Calculations on Cu1 N4 P1 W1 in I-4 with PBE yield a V/N of 13 Å^3/atom.
With r2SCAN, we obtain for Ge1 Ru3 V4 in Im-3m (spin-unpolarized) a V/N of 13 Å^3/atom.